DFT results

Mg2ZnO3 [Cmc21] by rigid-ion Morse (force field) -> mixing enthalpy with respect to P63mc ZnO and P63mc MgO -0.935 meV per atom